Calculated properties

body-centered tetragonal C by r2SCAN -> bulk modulus 420 GPa; vs experiment: C (cubic, Fd-3m): bulk modulus = 442 GPa (298 K)
Re3Co3Pt2 (P-6m2, no. 187) by PET-OMat-S (machine-learned potential) -> bulk modulus 253 GPa
Ag2CuSn (P21/m), -1.5% biaxial strain in the (010) plane by SCAN -> density of states within about 0.2 eV of the Fermi level 0.244 states/eV per atom
CrH2 (Fm-3m, no. 225) by PBE (remark: not the ground state) -> net moment 0.32 μB/atom
MoCrS2Se2 (P3m1, no. 156), +1.2% biaxial strain in the (0001) plane by rev-vdW-DF2 -> volume 18.7 Å³/atom
ordered Mg0.25Zn0.75O (Cm, no. 8) by PBE -> energy of formation -1.75 eV/atom
Hf2ZrNiSi4 (Pm, no. 6) by PBE -> theoretical band gap 0.00 eV
ordered In0.5Ga0.5P0.5As0.5 (C2, no. 5), C2 order by LDA -> energy of formation -0.26 eV/atom